First-principles data

According to DD-PBE0 on HSE06 geometries, the Ga_Sn–H_i pair in tetragonal rutile SnO2 (charge +1, spin 1/2, about C1 symmetry, nucleus: Sn with 6 O at 2.02 to 2.18 Å, 2.18 Å from the atom with the most spin) (remark: the isotropic part lacks core polarization) has a ¹¹⁹Sn isotropic hyperfine parameter of 109 MHz and an axial component b of the tin-119 hyperfine tensor (A∥ = A_iso + 2b) of 5.96 MHz.